Calculated properties

| crystal | symmetry | system | theory | remark | result |
|---|---|---|---|---|---|
| CuCo | P$\bar{6}$m2 | - | DFT-PBEsol | - | energy of formation 0.16 eV per atom |
| Ir$_6$MoNb | P$\bar{6}$m2 | - | SevenNet-0 (machine-learned potential) | without LO-TO splitting | top optical phonon 151 cm⁻¹ |
| InScO$_3$ | R32 | -1.5% biaxial strain in the (0001) plane | MACE-MPA-0 (machine-learned potential) | - | volume 12.4 Å³ per atom |
| GaSbSe$_2$Te | - | freestanding sheet, +4.5% biaxial strain in its plane | DFT-PBE | doubtful | ionization potential 5.67 eV |
| Na2BaMgPNO8 | P3 | +3.6% uniaxial strain along [11-20], other dimensions held | DFT-PBE | doubtful | hole mass (harmonic mean over directions) 3.760 m_e |
| NbHf$_4$N$_5$ | I4/mmm | - | PET-MAD-S 1.6 (machine-learned potential) | - | elastic constant C44 54.73 GPa; Poisson's ratio (Hill average) 0.302; longitudinal speed of sound in a polycrystal 5.420 km/s; transverse speed of sound in a polycrystal 2.885 km/s; elastic Debye temperature 425.3 K |
| YVCoAu | Amm2 | at 2.5 GPa | DFT-PBEsol | - | density of states within about 0.2 eV of the Fermi level 0.695 states/eV per atom; mean Fermi velocity 2.303 10⁵ m/s |
| GaAgSeS | I2$_1$2$_1$2$_1$ | -1% biaxial strain in the (001) plane | DFT-r2SCAN | - | hole mass (harmonic mean over directions) 0.410 m_e; energy relative to the unstrained cell 0.897 meV/atom; mean in-plane stress, positive in tension -0.593 GPa |
| AlInAsSb | Pmm2 | -3% biaxial strain in the (100) plane | DFT-PBE | - | calculated band gap 0.16 eV |
| ScSn3Si4 | Pm-3m | - | PW91 | - | calculated band gap 0.00 eV |
| WHfSe$_8$ | P422 | - | DFT-PBEsol | - | calculated band gap 0.00 eV |
| kutnahorite (MnCaC$_2$O$_6$) | - | on the lattice of CaMgC2O6 | DFT-PBEsol | - | largest spin moment on one atom 4.359 μB |
| SnSiO4 | P21 | +3.6% shear strain between [100] and [010] | RPBE | - | calculated band gap 2.54 eV |
| WPtS2Se2 | P2/m | - | rVV10 | - | density 7.796 g/cm³; mean distance to the nearest neighbour 2.497 Å; lattice constant a 5.610 Å; lattice constant b 3.499 Å; lattice constant c 6.521 Å; β of the conventional cell 90.16 ° |
| SnHfS$_4$ | P3m1 | -2% biaxial strain in the (0001) plane | PBE+D3(BJ) | - | calculated smallest direct gap 1.596 eV |
| NiTiSi$_4$ | P2/c | - | DFT-PBEsol | - | density of states within about 0.4 eV of the Fermi level 0.348 states/eV per atom |